Computed values

Q: What does r2SCAN+D3(BJ)-ATM give for a (010)-oriented surface of Ag3AuS2 (Ibam) (film 6.3 angstroms in thickness)?
A: The E_vac − E_VBM is 5.22 eV.

Q: What does GGA-PBEsol give for a (11-20)-oriented surface of InSn3 (P-6m2) (film 4.9 angstroms in thickness)?
A: The average DOS within approximately ±0.2 eV of the Fermi level is 0.513 states/eV per atom.

Task: estimate the r2SCAN+D3(BJ)-ATM result for AsSBr (P21/m).
Answer: ΔEf -0.41 eV per atom

Task: estimate the r2SCAN+rVV10 result for Co3Ni2ZnSi9 (C2/m) (short dopant–dopant distance).
Answer: average DOS within approximately ±0.4 eV of the Fermi level 0.308 states/eV per atom

Q: What does MS-PBEl give for Ti8Mo4NiRh3 (Pm-3m) (remark: doubtful: it includes the strain energy of another functional's geometry)?
A: The ΔEf is -0.50 eV per atom.

Task: estimate the r2SCAN+SOC result for MgLaIrGe2 (I-4m2).
Answer: average DOS within approximately ±0.2 eV of the Fermi level 0.458 states/eV per atom

Task: estimate the r2SCAN meta-GGA result for a (110)-oriented surface of FeAuSb4 (P2/m) (film 12.5 angstroms in thickness).
Answer: surface energy per unit area 0.56 J/m^2

Q: What does GGA-PBEsol give for Al substituting for B in RuB2 (Pmmn) (1 in 16)?
A: The substitution energy E_sub is 2.04 eV.

Task: estimate the r2SCAN+SOC result for a (001)-oriented surface of Nb2B3 (Cmcm) (film 9.3 angstroms in thickness).
Answer: average DOS within approximately ±0.2 eV of the Fermi level 0.285 states/eV per atom

Q: What does r2SCAN+D3(BJ)+SOC give for ZrVS2Se2 (P2/m)?
A: The net magnetization is 0.18 Bohr magnetons per atom.

Q: What does r2SCAN meta-GGA give for the (100) surface of Al5PSb4 (I-4) (9.5 Å film)?
A: The E_vac − E_VBM is 4.73 eV.

Task: estimate the mBEEF result for a neutral Li interstitial in CsNaPb2Br6 (R3) (30-atom cell).
Answer: total magnetization of the cell 0.994 μB and maximum local spin moment 0.325 μB